Calculations on the Ca-Au-Zn compound CaAuZn (Pnma, #62) with r2SCAN+rVV10 yield a net spin moment of 0.00 μB/atom.
Calculations on the Na-Ra compound Na₂Ra (P6₃/mmc, #194) with r2SCAN yield a net spin moment of 0.00 μB/atom.
Calculations on CsAu₂F₇ (cesium gold fluoride) (P1, #1) with r2SCAN yield a net spin moment of 0.00 μB/atom.
Calculations on FeSbTe (P2₁/c, #14) with r2SCAN yield a net spin moment of 0.00 μB/atom.
Calculations on ordered Sb₂Te₁.₅Se₁.₅ (Cm, #8) with rev-vdW-DF2 yield a net spin moment of 0.00 μB/atom.
Calculations on the Pt-Cd-In compound PtCdIn (F4̄3m, #216) with r2SCAN yield a net spin moment of 0.00 μB/atom.
With r2SCAN, we obtain for the Ra-Pd-Ag-Tl compound Ra₃Pd₂Ag₃Tl (P6̄2m, #189) a net spin moment of 0.00 μB/atom.
Calculations on Rb3Ba3SbAs2 (P-62m) with r2SCAN+rVV10 yield a net spin moment of 0.00 μB/atom.